DFT results

We ran HSE06, on r2SCAN+rVV10's cells on CaI₄SiSr₃ (C2/m) and found that its dE_g/dP (HSE06) is -173 meV per GPa and its HSE06 hydrostatic gap deformation potential ∂Eg/∂ln V is 3.29 eV.
We ran HSE06, on r2SCAN+rVV10's cells on Ba₄ClI₄N (I222) and found that its dE_g/dP (HSE06) is -194 meV per GPa and its HSE06 hydrostatic gap deformation potential ∂Eg/∂ln V is 3.82 eV.